Computed values

Crystal	Symmetry	Method	Electron band mass [m0]
orthorhombic InTaO4 (indium orthotantalate)	Pbcn	r2SCAN	1.20